DFT results

NaSbTe2 (space group R-3m) / r²SCANh / volume per atom: 31.6 Å3/atom
MoSbCl8 (space group Immm) / r²SCAN+U+rVV10 / ΔEf: -0.91 eV/atom
Na3ScO3 (space group Pm-3m) / r2SCAN / ρ_calc: 3.04 g/cm^3 / cohesive energy per atom: 4.50 eV/atom
Li2FeSbO6 (space group R3) / PBE / ΔEf: -1.43 eV/atom
Fr3AuSn4 (space group P-4m2) / r2SCAN / ρ_calc: 5.97 g/cm^3 / ΔE vs. competing phases: 43 meV atom⁻¹
Sr3LaMnCrO8 (space group Amm2) / r²SCAN+U / volume per atom: 13.1 Å3/atom
orthorhombic dicalcium stannide / r2SCAN / ρ_calc: 3.45 g/cm^3 / ΔE vs. competing phases: -64 meV atom⁻¹ / cohesive energy per atom: 3.24 eV/atom; vs measured: density = 3.47 g/cm³ (single crystal, 273 K)
MgFe2SiO6 (space group P-1) / PBE / ΔEf: -1.99 eV/atom
Ca5Mg2Ru9B2 (space group P-6m2) / the learned potential PET-MAD, at its own relaxed structure and not DFT's / V0 (MLIP-relaxed structure): 16.96 Å3/atom / formation energy from a machine learning potential at its own optimized geometries: -0.039 eV/atom / ΔE_MLIP vs. competing phases (all phases MLIP-relaxed): 114 meV atom⁻¹
Th2Ir2In (space group P4/mbm) / r2SCAN / ΔEf: -0.93 eV/atom
K2PtAs2 (space group Cmcm) / PBE / ρ_calc: 4.82 g/cm^3 / ΔE vs. competing phases: -99 meV atom⁻¹ / cohesive energy per atom: 3.15 eV/atom
PmPd6Bi (space group Fm-3m) / r2SCAN / ΔEf: -0.51 eV/atom